Simulation summary

| Formula | Space group | Method | Remark | Theoretical band gap [eV] |
|---|---|---|---|---|
| Cd₂HgTe₃ | Cc | G0W0 with spin-orbit coupling | - | 0.78 |
| Sc₂O | R3̄m | r²SCAN | - | 0.00 |
| La2MgO2Se2 | P42/nmc | r²SCAN | - | 3.06 |
| Rb2Bi(IO3)5 | Aem2 | HSE06 with spin-orbit coupling | - | 4.01 |
| Ag₃CsSe₂ | C2/m | r²SCAN | - | 0.51 |
| Y2Ni2In | Cmmm | r²SCAN | - | 0.00 |
| Sr₂₄Sb₈B₈TeO₂₃ | Amm2 | r2SCANh | - | 2.77 |
| CrW17Se36 | P-6m2 | HSE06+D3 | - | 0.82 |
| Cd₇Mg₈BaO₁₆ | P1̄ | r2SCANh | - | 2.90 |
| Ga₃Co₈Fe₄Ge | R3̄m | r²SCAN | - | 0.00 |
| Bi₄As₂Se₃ | P3̄m1 | HSE06 | without spin-orbit coupling | 0.68 |
| GaCrO3 | C2/c | HSE06 | - | 4.66 |